Simulation summary

Task: estimate the DFT (PBE) result for neutral P_S (site 2 of 3) in TiP2S6 [#43] (36-atom supercell).
Answer: calculated occupied-unoccupied gap 0.548 eV

Task: estimate the DFT-LDA result for Al_Si (next to 4 Si) in SnSi3 [#160] (on 1 of 21 sublattice sites).
Answer: calculated occupied-unoccupied gap 0.000 eV